DFT results

We ran r²SCAN+rVV10 on the ligand transfer F* + TiCl4 → Cl* + TiFCl3, which hands Cl to a top Sc atom (originally bonded to 5 F; already with 1 Cl in place of as many F) on 5-coordinated surface site of ScF3 (100) (A = 1.62 nm² per surface cell) and found that its ΔZPE of adsorption before reaction is 0.03 eV.
When SiH3SiHSiH3 on Si-precovered (8.9 nm⁻²), Si-terminated Mo3Si(110) (lateral cell area: 1.35 nm²) is calculated with RPBE//rev-vdW-DF2 (remark: the same calculation in rev-vdW-DF2 missed its lab check on clean surfaces; an adsorbate has partly split), the adsorption energy relative to that on the clean surface (positive = destabilized) is 0.89 eV.
We ran GGA-PBEsol on the band of the bend of NH bonded to two Si (one mode per cell) at the reacting site after the step N-H* + SiPh(OMe)3 → N-SiPh(OMe)2* + MeOH on β-Si3N4(0001) with surface densities of 6.0 nm⁻² for NH2 and 6.0 nm⁻² for NH (A_cell = 1.5 nm²) (remark: such values missed their lab check in r2SCAN+rVV10; the product may have lower forms) and found that its harmonic normal-mode frequency is 1209 cm⁻¹.
When lanthanum and vanadium co-doped tetragonal-phase HfO2 (P42/nmc), at 3.12% and 3.12% of cation sites, respectively (zero stress, one Hf30LaVO64 special quasirandom structure (SQS)) is calculated with r²SCAN+rVV10 (remark: the tetragonal cell is distorted, and is tetragonal only on average), the CN_eff(La) is 7.8, the mean bond length of lanthanum atoms is 2.411 Å, the CN_eff(Hf) is 6.5, the mean bond length of hafnium atoms is 2.129 Å, the CN_eff(V) is 3.9 and the mean bond length of vanadium atoms is 1.730 Å.
We ran r²SCAN+rVV10//rev-vdW-DF2 on an adlayer of CHC on Al-terminated D023-ZrAl3(110) (1.47 nm² cell) (remark: not checked against measurements; the surface itself rearranges; lies above a mixture of thinner and denser layers in rev-vdW-DF2) and found that its average formation energy per adsorbate with respect to CH4 and H2 gases, 10.9 adsorbates/nm² is 3.77 eV.
We ran RPBE//rev-vdW-DF2 on the reaction Ru(acac)2(CO)2* → Ru(acac)2(CO)* + CO* on Ru(10-15) precovered with 5.9 CO per nm² (1.69 nm² cell, acac: acetylacetonate) (remark: the reactant is unbound in this method, so this means little) and found that its barrier height from the adsorbed reactant to the transition state is 0.06 eV.
When H at an interstitial site in amorphous Sn-Zn oxide (Sn:Zn = 1:2 at. ratio) is calculated with DD-PBE0 + transition-state theory with r²SCAN prefactors (remark: a learned potential made the glass; the activation energy is too high, to judge by measurements on In-Ga-Zn oxides), the sample-to-sample standard deviation of the diffusion activation energy, charge +1, 100–400 °C is 0.10 eV.
We ran r²SCAN on B_Si substitution at the coincidence-site-lattice interface between tetragonal MoSi2(110) and bcc Ta(110) (energetically preferred site, coverage of one solute per 1.06 nm², surface cells matched 3:7, misorientation 24.7°, Ta in-plane strains 1.4% and -3.1%) (remark: an idealized interface, with no sites tried inside the Ta) and found that its d_min(B-Si) at the B solute is 1.96 Å, its d_min(B-Ta) at the B solute is 2.24 Å, its d_min(B-Mo) at the B solute is 2.45 Å, its atoms-in-molecules (AIM) charge of the B solute atom is -1.49 e and its Voronoi volume VV of solute B is 13.1 Å3.
When interstitial O near the interface of amorphous HfO2 on amorphous InGaZn4O7 (0.1 Å into the amorphous HfO2 from interface 2, bonded to 1 O at charge +2, bonded to 2 Hf + 1 In at charge -2) is calculated with r²SCAN (remark: one site in one model; a metastable level in HSE06; the defect moves or rebonds away from this site; its depth differs with its charge; the same calculation in HSE06 missed its lab check), the Et − Ev (0/-1), a-InGaZn4O7 is 1.29 eV.
When a C atom (bonded to 2 C, and to Ru of the surface) of intact adsorbed dicobalt hexacarbonyl tert-butylacetylene on bare RuAl(110) (coverage 1.00 per nm²) is calculated with r²SCAN ΔSCF on r²SCAN+rVV10 geometries (remark: not checked against measurements; partly dissociated, with a bond stretched by over 18%; at best metastable, as a reacted form is lower), the core-level C 1s binding-energy shift (relative to C bonded to 2 C and 2 Co in gaseous CCTBA, after adding the adsorbate-free surface's work function) is -1.84 eV, the initial-state part of the C 1s shift (relative to C bonded to 2 C and 2 Co in gaseous CCTBA, after adding the adsorbate-free surface's work function) is 0.79 eV and the final-state (screening) part of the C 1s shift (relative to C bonded to 2 C and 2 Co in gaseous CCTBA, after adding the adsorbate-free surface's work function) is -2.63 eV.
We ran B3LYP-D4/C-PCM with no outer waters on aqueous [Cd(C2O4)2(H2O)2]²⁻ (distorted octahedral, singlet, ligand bound by 4 carboxyl O; ligand, in any protonation state: oxalate) and found that its shortest cadmium–carboxyl oxygen bond length is 2.277 Å, its largest distance from Cd to a coordinated carboxyl O atom is 2.297 Å and its Cd–OH2 bond length is 2.403 Å.
We ran harmonic transition-state theory on RPBE//rev-vdW-DF2 on the reaction Ni(acac)2* → Ni(acac)* + acac* on Al/Ni-terminated NiAl(110) precovered with 21.9 Ni per nm² (1.64 nm² cell, acac: acetylacetonate) (remark: may include the slab's own magnetism; only an estimate, as no saddle converged; may be too fast, as any rise to the separated fragments isn't counted) and found that its log10 of the reaction probability per gas-surface collision at 300 °C is -6.8.
We ran RPBE//rev-vdW-DF2 on SiHCl3 on Si-precovered (16.1 nm⁻²), Si-terminated CoSi2(111) (lateral cell area: 1.12 nm²) (remark: the same calculation in rev-vdW-DF2 missed its lab check on clean surfaces) and found that its E_ads (negative if bound) is 0.21 eV and its adsorption energy relative to that on the clean surface (positive = destabilized) is -0.01 eV.
We ran HSE on a near-interface oxygen vacancy in the Al2O3/As-terminated GaAs(001) stack (interface 1 (upper GaAs(001), As-terminated, against Al2O3) + 4.0 Å into a-Al2O3, site with 3 bonded Al) (remark: one site in one model; one charge is only metastable; not converged with the cell's size; this method missed its lab check) and found that its Fermi level position above the GaAs VBM where the stable charge state changes between +1 and 0 is -0.35 eV, its depth of the (+1/0) level below the GaAs conduction band minimum is 1.60 eV, its Et − Ev (+1/0), a-Al2O3 is 3.57 eV and its energy from the +1/0 transition level up to the amorphous Al2O3 CBM is 1.87 eV.
We ran B3LYP-D4/C-PCM on the first transition state in the aqueous cleavage of the Si-O bond of Si(OH)2F-OH by water (helped by H3PO4) (3 further explicit waters, etchant at 1 mol/L, associative path; at this point: Si-O forms) and found that its interatomic distance r(Si-O) for the bond to the departing group is 1.632 Å, its magnitude of the unstable-mode frequency is 139 cm⁻¹, its forming Si–O bond distance is 2.228 Å and its ∠(forming bond, bond to LG) is 86 °.
We ran r²SCAN on an In atom (with a share of the trapped electrons; neighbours O at 2.14, 2.20 and 2.38 Å; nearest metal In at 3.33 Å; 2.53 Å from the defect) at interstitial H (charge -1; as a hydroxyl; nearest metals Ga at 2.4 Å, In at 2.5 Å, In at 2.7 Å, In at 2.9 Å and In at 3.0 Å) in amorphous In-Ga oxide (In:Ga = 2:1) (remark: a learned potential made the glass; the structure isn't a minimum in HSE06; it may ionize in a larger cell; metals trap two of the electrons, and in HSE06 such forms are almost never as stable as charge +1) and found that its s-electron gain inside the atomic sphere vs. the same atom with no defect is 0.29.
We ran rev-vdW-DF2 on the surface reaction CH2NH2_ads → CH2NH_ads + H_ads on single-crystal Pt(111) and found that its length of the breaking N-H bond in the transition state is 1.69 Å, its magnitude of the imaginary frequency at the transition state in the rigid-slab approximation is 626 cm⁻¹, its net adsorbate charge at the transition state from Bader analysis is 0.04 e and its ZPE correction to the forward barrier is -0.22 eV.
We ran PBEsol on HSE06 geometries on the vacancy-beryllium pair (V_As–Be_Ga) in zinc-blende gallium monoarsenide (charge +1, spin 1/2, about Cs symmetry, nucleus: As with 4 Ga at 2.45 to 2.47 Å, 2.45 Å from the atom with the most spin) (remark: this charge is never the stable one; the isotropic part lacks core polarization; in a test radical the isotropic part was over 25% off the all-electron value) and found that its isotropic part of the ⁷⁵As hyperfine interaction is 26.0 MHz and its ⁷⁵As anisotropic hyperfine constant b (A∥ = a + 2b) is 13.7 MHz.
We ran optB86b-vdW on the ZrSSe-on-SnS2 bilayer with the ZrSSe layer ordered Se-Zr-S upward, in the intermediate stacking midway between AbC AcB and AbC BaC (stacking sequence read from the bottom up, capital letters denote anions, lattice-matched by strain) (remark: not checked against measurements; sensitive to the choice of valence shells) and found that its stacking energy with respect to AbC AcB is 10.27 meV per unit cell and its interlayer gap Δz between the interfacial atomic planes is 3.118 Å.
When a slab model of the orthorhombic Pca21 HfO2 (010) surface (free-standing, 6 cation layers) (polar axis c, 2×1 cell, bare, doped with 2 Y for Hf and 1 O vacancy per 53 Å² cell, dopants in the second cation layer at the face with the higher vacuum level before doping) is calculated with one-shot HSE06 on r²SCAN+rVV10 orbitals and geometries (remark: not checked against measurements; the k-mesh can miss a band edge), the ionisation potential at the surface with the higher vacuum level before doping is 8.46 eV, the IE on the side of the slab with the lower vacuum level before doping is 8.93 eV, the electron affinity on the side that had the higher vacuum level in the undoped film is 2.88 eV, the EA of the face with the lower vacuum level before doping is 3.34 eV and the calculated bandgap (counting any surface states) is 5.58 eV.
When the band of the bend of OH bonded to Si (the higher in wavenumber of 2 such; 2 modes per cell) at the reacting site after the step O-SiMe3* + Sn(NMe2)4 → O-Sn(NMe2)3* + SiMe3(NMe2) (earlier: SiMe3(NMe2) binds at O-H and loses NMe2 as HNMe2) on low-cristobalite SiO2(101) (single-silanol coverage: 4.9 nm⁻²) (A_cell = 1.6 nm²) is calculated with r²SCAN+rVV10 (remark: the product may have lower forms), the portion of the band attributable to the stated motion is 70 %.
We ran rev-vdW-DF2 on an ordered monolayer of the thiol C10H5F17S (R-SH → RS* + H*, R = 1H,1H,2H,2H-perfluorodecyl, H* on a surface anion) on adsorbate-free MgO(100) (remark: not checked against measurements; a small difference, which magnifies errors; at one density or more, protons moved, so the layer isn't quite the equation's product) and found that its ΔE per added molecule (2.84 → 3.25 molecules/nm², ΔE < 0 favorable) is -0.9 eV and its ΔE per added molecule (3.25 → 3.79 molecules/nm², ΔE < 0 favorable) is -1.8 eV.
We ran r²SCAN on Hf on Al's site next to Hf on Al's site in theta-Al2O3 in C2/m (in its lowest form at each charge) (remark: not checked against measurements) and found that its relaxation volume at charge +1, Fermi level at the top of the valence band is 22.0 Å3 and its V_rel (q = +1, EF = CBM) is 29.2 Å3.
We ran LC-ωPBE-D3(BJ)/SMD//B3LYP-D4 on In(OH)2(H2O)–AsH2 + H2O (aqueous In–As cleavage, InAs cluster model) (4 extra explicit H2O, pure water, hydrolysis reaction) (remark: this method missed its lab check; the metal has fewer neighbors than in many solids, so may react far more easily than its film; the metal may hold too few waters; ωB97M-V's barriers on metals are below measured ones) and found that its Δ‡G at 25 °C (greatest increase from the reactants or any preceding local minimum) is 83.4 kJ/mol and its log10(k_Eyring/s⁻¹) per bond at 25 °C in pure water is -1.8.